Computed values

Q: What does r2SCAN+U give for CaVO₃(010) surface (P1̄) (O termination above VO)?
A: The γ_surf is 0.9 J/m^2.

Q: What does r2SCAN+rVV10 give for Sr₂ZnBiN(101̄) surface (P2₁/m) (Bi termination above Sr)?
A: The perpendicular relaxation of the outermost bismuth atoms away from the slab's central plane is -0.02 Å.